Computed values

Compound  System  Method  Remark  Result
bare Pt(111) surface  reaction Ru(tmm)(CO)3 → C7H5O3Ru* + H* (by C-H scission; Ru(tmm)(CO)3 = tricarbonyl(trimethylenemethane)ruthenium) at a full inhibitor layer of butylphosphonic acid (bound by BuPO3H2 → PC4H10O3* + ½ H2; 4.8 per nm²), less one molecule per cell,, 1.67 nm² periodic slab model  optB88-vdW//r²SCAN+rVV10  not checked against measurements; an unconfirmed saddle; the reference layer relaxed to a lower form  transition-state energy (relative to the separated reactants) 1.12 eV; activation barrier (from the adsorbed state) 2.03 eV; shift of the transition-state energy by the inhibitor (inhibited less uninhibited surface, each at its best site) 3.33 eV
bare W(110) surface  reaction [C8H18O3P]* + MoCl5 → Cl* + [C8H18O3P]MoCl4* at a full inhibitor layer of octylphosphonic acid (bound by OctPO3H2 → PC8H18O3* + ½ H2; 5.4 per nm²), less one molecule per cell,, lateral cell area 1.48 nm², under 10 Pa of gas  transition-state theory on rev-vdW-DF2//r²SCAN+rVV10  not checked against measurements; from a constrained structure, not a true saddle; the adsorbed precursor is ionized, so this holds only at about one per cell; the product can fall back, so it assumes a further step that takes 1 s; the reference layer relaxed to a lower form; with estimated vibrations  log10 of the net rate per site in s⁻¹, ignoring competing reactions (250 °C) 0.4; log10 of the net rate per site in s⁻¹, ignoring competing reactions (400 °C) -2.8; log10 of the net rate per site in s⁻¹, ignoring competing reactions (550 °C) -4.8
β-Si3N4(0001) with 6.0 Si-H and 6.0 NH per nm²  reaction Ru(tmm)(CO)3 → Ru(tmm)(CO)2* + CO (Ru(tmm)(CO)3 = tricarbonyl(trimethylenemethane)ruthenium), 1.50 nm² cell  ωB97M-V//r²SCAN+rVV10  not checked against measurements  reaction energy (from the separated reactants to the separated products) 0.77 eV
Si₀.₅Ge₀.₅(100) with OH on each dimer's Si and H on its Ge, on alternate sides of the row  reaction MoO2Cl2 → MoOCl2(H)* + O* (in which the surface's Si-Ge bond parts, with what it took from the surface in brackets) at a full inhibitor layer of (dimethylamino)trimethylsilane (bound by SiMe3(NMe2) + H* → SiC3H9* + C2H7N; 3.3 per nm²), less one molecule per cell,, lateral cell area 1.22 nm², under 10 Pa of gas  transition-state theory on rev-vdW-DF2//r²SCAN+rVV10  not checked against measurements; a structure isn't fully relaxed; from a constrained structure, not a true saddle; one random arrangement of the alloy; with estimated vibrations  log10 of the rate constant of the reaction from the adsorbed state in s⁻¹ (400 °C) 2.0
a-Ta₂O₅ (4.7 OH nm⁻²) bearing O-Ru(cymene)(chd·H)* from O-H* + Ru(cymene)(chd) → O-Ru(cymene)(chd·H)*  reaction Ru(cymene)(chd·H)* + H2 → Ru(chd·H)(H2)* + cymene (with the co-reactant's H-H bond parted), 1.27 nm² periodic slab model  optB88-vdW//r²SCAN+rVV10  not checked against measurements; a lower path may exist; an approximate top, which may be no true saddle; an unconfirmed saddle; one patch of a glass that a learned potential made; the slab has a lower form  activation barrier (from the adsorbed state) 1.08 eV; transition-state energy (relative to the separated reactants) 0.93 eV
hydroxylated w-ZnO(0001) with 5.6 bridging OH nm⁻²  Mo(CO)6 adsorbed, 1.08 nm² periodic slab model  HSE06-D3(BJ)//r²SCAN+rVV10  not checked against measurements; the polar slab has an unscreened field  molecular adsorption energy (negative if bound) -0.62 eV
a-SiO₂ with an OH site density of 4.1 sites/nm²  reaction O-H* + Y(MeCp)3 → O-Y(MeCp)2* + MeCpH (Y(MeCp)3 = tris(methylcyclopentadienyl)yttrium) at a full inhibitor layer of (dimethylamino)trimethylsilane (bound by SiMe3(NMe2) + H* → SiC3H9* + C2H7N; 2.8 per nm²), lateral cell area 1.45 nm², under 10 Pa of gas  transition-state theory on r²SCAN+rVV10  not checked against measurements; a product has no bond to the surface, and might desorb; a spectator ligand has slipped on or left its metal; one patch of a glass that a learned potential made; other bonds change too; the slab has a lower form; with estimated vibrations  log10 of the reverse rate constant in s⁻¹ (250 °C) 7.5
bare Ru(0001)  reaction Ta(NtBu)(NMe2)3 → C10H26N4Ta* + H* (by C-H scission; Ta(NtBu)(NMe2)3 = (tert-butylimido)tris(dimethylamido)tantalum) at a full inhibitor layer of butanethiol (bound by BuSH → C4H9S* + ½ H2; 5.7 per nm²), less one molecule per cell,, 1.57 nm² cell  r²SCAN+rVV10  an unconfirmed saddle  Bader charge of the reacting Ru atom at the transition state 0.08 e; Bader charge of the reacting C atom at the transition state -0.16 e; Bader charge of the reacting H atom at the transition state -0.07 e
a-HfO₂ with an OH site density of 6.7 sites/nm²  reaction C8H11O2Si* + H2O → C8H12O3Si + H* at a full inhibitor layer of trimethoxy(phenyl)silane (bound by SiPh(OMe)3 + H* → SiC8H11O2* + CH4O; 2.5 per nm²), 1.19 nm² periodic slab model  rev-vdW-DF2//r²SCAN+rVV10  r2SCAN+rVV10 missed its lab check on layers' densities and losses; one patch of a glass that a learned potential made  reaction energy (from the separated reactants to the adsorbed products) 0.18 eV; reaction energy (from the separated reactants to the separated products) 1.12 eV; desorption energy of the gaseous product 0.94 eV
Ge(100)-(2×1), with one H on each dimer atom  reaction Ge-H* + PH2(tBu) → Ge-tBu* + PH3 (PH2(tBu) = (tert-butyl)phosphine), 1.28 nm² cell, gas at 10 Pa  transition-state theory on HSE06-D3(BJ)//r²SCAN+rVV10  r2SCAN+rVV10 missed its lab check on sticking probabilities; from a constrained structure, not a true saddle; with estimated vibrations  log10 of the rate constant of the reaction from the adsorbed state in s⁻¹ (250 °C) -8.0
pristine TiN(100)  inhibitor layer of 1,3-diisopropylimidazol-2-ylidene (bound by IiPr → C9H15N2* + ½ H2), 1.78 nm² periodic slab model  RPBE//r²SCAN+rVV10  r2SCAN+rVV10 missed its lab check on layers' densities and losses; its electronic state is in doubt  reaction energy per added molecule (from 0 to 0.6 per nm²) 0.47 eV
bare Cu(111) surface  H2 adsorbed on a full inhibitor layer of 1,3-dimethylimidazol-2-ylidene (bound by IMe → C5H7N2* + ½ H2; 3.4 per nm²), lateral cell area 1.48 nm², under 10 Pa of gas  transition-state theory on r²SCAN+rVV10  this method missed its lab check on layers' densities and losses  log10 of the equilibrium fractional coverage by the intact molecule, ignoring reactions (250 °C) -7.4
bare Mo(110) surface  Si(NCO)4 adsorbed on a full inhibitor layer of butanethiol (bound by BuSH → C4H9S* + ½ H2; 5.9 per nm²), less one molecule per cell,, 1.54 nm² periodic slab model  rev-vdW-DF2//r²SCAN+rVV10  not checked against measurements  molecular adsorption energy (negative if bound) -0.47 eV
bare a-Al₂O₃  tetrakis(tert-butoxo)hafnium adsorbed, 1.11 nm² periodic slab model  r²SCAN+rVV10  crowded by its periodic images; one patch of a glass that a learned potential made  molecular adsorption energy (negative if bound) -3.88 eV
amorphous WO3 with 4.1 OH per nm² (a model of tungsten's native oxide)  tricarbonyl(cycloheptatriene)molybdenum adsorbed, 1.46 nm² cell  transition-state theory on HSE06-D3(BJ)//r²SCAN+rVV10  not checked against measurements; one patch of a glass that a learned potential made  Arrhenius activation energy of molecular desorption (250 °C) 0.73 eV; log10 of the rate constant of molecular desorption in s⁻¹ (150 °C) 9.6; log10 of the rate constant of molecular desorption in s⁻¹ (250 °C) 11.2; log10 of the rate constant of molecular desorption in s⁻¹ (350 °C) 12.3; log10 of the rate constant of molecular desorption in s⁻¹ (450 °C) 13.1
pristine C54-TiSi₂(001)  reaction C4H9S* → C4H9* + S* at a full inhibitor layer of butanethiol (bound by BuSH → C4H9S* + H*; 5.1 per nm²), 1.57 nm² periodic slab model  RPBE//r²SCAN+rVV10  r2SCAN+rVV10 missed its lab check on layers' densities and losses; the slab has a lower form  activation barrier 0.78 eV
Si(100)-(2×1) surface with one NH₂ and one H per dimer and all NH₂ groups aligned on one side of the row  reaction [C4H9S]* + MoO2Cl2 → Cl* + [C4H9S]MoO2Cl at a full inhibitor layer of butanethiol (bound by BuSH + NH2* → C4H9S* + NH3; 3.4 per nm²), less one molecule per cell,, 1.18 nm² periodic slab model  HSE06-D3(BJ)//r²SCAN+rVV10  not checked against measurements  transition-state energy (relative to the separated reactants) -0.09 eV; activation barrier (from the adsorbed state) 1.24 eV; reaction energy (from the separated reactants to the adsorbed products) -0.95 eV; reaction energy (from the separated reactants to the separated products) 0.27 eV